DFT results

AgCuPS4 (space group I-4) was studied in GGA-PBEsol, where its DOS within ~0.2 eV of E_F equals 0.659 states/eV per atom.
TiCrN (space group P4/nmm, tetragonal) was studied in rMS-RPBEl, where its DOS within ~0.2 eV of E_F equals 0.568 states/eV per atom.
FeCo₂Ga₃ (space group P4/mmm, tetragonal) (under biaxial strain of +3% in the (001) plane) was studied in LDA, where its DOS within ~0.2 eV of E_F equals 0.784 states/eV per atom and its maximum local spin moment equals 0.001 μB.
Within HSE, CsCl-type IrAl (under biaxial strain of -0.75% in the (111) plane) is found to have a DOS within ~0.2 eV of E_F of 0.147 states/eV per atom, a strain energy E_s of 2.403 meV per atom and a mean in-plane stress σ_∥ (positive = tensile) of -3.852 GPa.
Sc₄PdCu₂Ga (space group R3̄m, rhombohedral) (under biaxial strain of +1% in the (112̄0) plane) was studied in LDA (VWN), where its DOS within ~0.2 eV of E_F equals 0.778 states/eV per atom.
AgCo4Ni3 (space group P3m1) was studied in r²SCAN, where its DOS within ~0.2 eV of E_F equals 0.942 states/eV per atom, its spin polarisation of the electronic states near the Fermi level equals -69.70 % and its maximum local spin moment equals 1.901 μB.
ZrSeTe (space group P21/m) was studied in rev-vdW-DF2, where its DOS within ~0.2 eV of E_F equals 0.218 states/eV per atom and its energy difference ΔE with respect to the P1 phase equals 2.94 meV per atom.
Within OFR2, Zr₄BN₃ (space group Pm3̄m, cubic) (under an applied pressure of 2 GPa) is found to have a DOS within ~0.2 eV of E_F of 0.313 states/eV per atom.
Within GGA-PBEsol, Fe9Ge (space group C2/m) (spins ferromagnetic) (remark: doubtful) is found to have a DOS within ~0.2 eV of E_F of 0.906 states/eV per atom.
Ge₅Si₄C (space group Imm2, orthorhombic) was studied in LDA, where its DOS within ~0.2 eV of E_F equals 0.096 states/eV per atom.
Pb₇Bi₂ (space group P3̄1m, trigonal) (under biaxial strain of -2.4% in the (0001) plane) was studied in MVS (remark: doubtful: the k-mesh, or the interpolation on it, may be too coarse), where its DOS within ~0.2 eV of E_F equals 0.642 states/eV per atom.
Y₂Ga₂Si₂N (space group I4/mmm, tetragonal) was studied in GGA-PBEsol, where its DOS within ~0.2 eV of E_F equals 0.417 states/eV per atom.
Within HSE, URh2Si2 (space group P4/nmm) is found to have a DOS within ~0.2 eV of E_F of 0.337 states/eV per atom, a spin polarisation of the electronic states near the Fermi level of -19.83 % and a maximum local spin moment of 2.051 μB. Experiment gives URh2Si2 (ThCr2Si2 type, I4/mmm) an ordered moment of 2 μB (for U).
Within GGA-PBEsol, Ni₃In (space group Pm3̄m, cubic) is found to have a DOS within ~0.2 eV of E_F of 1.035 states/eV per atom, a Fermi-surface average of v_F of 2.305 10⁵ m/s, a spin polarisation of the electronic states near the Fermi level of -46.23 % and a maximum local spin moment of 0.247 μB.
Ti3NiS6 (space group R-3) (+1.6% biaxial strain in the (0001) plane, other dimensions held) was studied in GGA-PBEsol, where its DOS within ~0.2 eV of E_F equals 0.371 states/eV per atom, its strain energy E_s equals 4.852 meV per atom and its mean in-plane stress σ_∥ (positive = tensile) equals 3.221 GPa.
Ba2Cu2NiO2Se2 (space group I4/mmm) was studied in MS1, where its DOS within ~0.2 eV of E_F equals 0.295 states/eV per atom.
Within GGA-PBEsol, AuNiS₂ (space group C2/c, monoclinic) is found to have a DOS within ~0.2 eV of E_F of 0.475 states/eV per atom.
Au2AgCu2In2 (space group C2/m) was studied in BEEF-vdW, where its DOS within ~0.2 eV of E_F equals 0.264 states/eV per atom.
Within OFR2, UCo2Ge2 (space group I4/mmm) (+1.6% biaxial strain in the (001) plane) (remark: doubtful: the run may have ended in a false, metastable or unconverged electronic or spin state) is found to have a DOS within ~0.2 eV of E_F of 0.800 states/eV per atom, a spin polarisation of the electronic states near the Fermi level of 17.84 % and a maximum local spin moment of 2.000 μB.
Within r²SCAN, titanium monoxide (TiO) (space group P6̄2m, hexagonal) (under biaxial strain of +1.5% in the (0001) plane) is found to have a DOS within ~0.2 eV of E_F of 0.117 states/eV per atom and a mean in-plane stress σ_∥ (positive = tensile) of 6.628 GPa.
Within GGA-PBEsol, Mn4FePd3 (space group Pmmm) (on the lattice of Mn4FeNi3) is found to have a DOS within ~0.2 eV of E_F of 0.973 states/eV per atom, a spin polarisation of the electronic states near the Fermi level of 7.58 % and a maximum local spin moment of 3.489 μB.
Within v2-sregTM, ordered In₀.₆Al₀.₄P (space group C2/m, monoclinic) is found to have a DOS within ~0.2 eV of E_F of 0.417 states/eV per atom.
Within r2SCAN-L, TaTi2 (space group Cmmm) is found to have a DOS within ~0.2 eV of E_F of 2.090 states/eV per atom.
MoNi4 (space group I4/m) was studied in GGA-PBEsol, where its DOS within ~0.2 eV of E_F equals 1.030 states/eV per atom, its arithmetic mean of the Voigt and Reuss shear moduli equals 103.4 GPa, its E_VRH equals 273.1 GPa, its C11 equals 360.6 GPa, its C12 equals 186.4 GPa and its C13 equals 211.9 GPa. In experiments on Ni0.8Mo0.2 (alloy, Fm-3m), the Young's modulus is 189 GPa (film, electrodeposited, 29 wt% Mo, about 6 nm grains, nanoindentation).